[HSE06 on r2SCAN geometries] a-InGaZnO (In:Ga:Zn = 1:2:1), O atom (neighbours Ga at 1.93 Å (which has 4 O), In at 2.18 Å (5 O), In at 2.24 Å (6 O), In at 2.24 Å (5 O); 2.46 Å from the defect) at an O vacancy holding one H (charge +1; as H on metal; the missing O was bonded to 1 In, 2 Ga and 1 Zn; nearest metals Ga at 1.8 Å, In at 2.0 Å, Ga at 2.5 Å, Zn at 2.6 Å and Ga at 3.7 Å) (remark: such values missed their lab check; a learned potential made the glass; the sign means little, as η is near 1): quadrupole coupling C_Q of ¹⁷O = 1.72 MHz, field-gradient asymmetry η = 0.89